With HSE06 on r²SCAN geometries, we obtain for a Zn atom (bonded to 4 O; 3.60 Å from the defect) at an O vacancy (charge +2; the missing O was bonded to 3 In and 1 Ga; nearest metals In at 2.0 Å, Ga at 2.2 Å, In at 2.4 Å, In at 2.8 Å and Zn at 3.5 Å) in low-density a-InGaZnO4 model with ρ = 4.75 g·cm⁻³ (remark: such values missed their lab check; a learned potential made the glass; the sign means little, as η is near 1) a quadrupole coupling C_Q of ⁶⁷Zn of -26.4 MHz. Calculations on a Zn atom (bonded to 4 O; 2.85 Å from the defect) at an O vacancy holding one H (charge +1; as H on metal; the missing O was bonded to 1 Ga and 2 Zn; nearest metals Ga at 1.9 Å, Zn at 2.0 Å, Zn at 2.8 Å, Zn at 3.0 Å and Zn at 3.3 Å) in a-InGaZnO (In:Ga:Zn = 2:1:1) with r²SCAN (remark: such values missed their lab check; a learned potential made the glass) yield a quadrupole coupling C_Q of ⁶⁷Zn of 19.9 MHz and a field-gradient asymmetry η of 0.55. With LAK on r²SCAN geometries, we obtain for a Zn atom (bonded to 4 O at 1.89 to 2.22 Å) in a-InGaZnO (In:Ga:Zn = 1:1:2) (melt-quench model no. 5, without defects) (remark: such values missed their lab check; a learned potential made the glass; the sign means little, as η is near 1) a quadrupole coupling C_Q of ⁶⁷Zn of -29.7 MHz.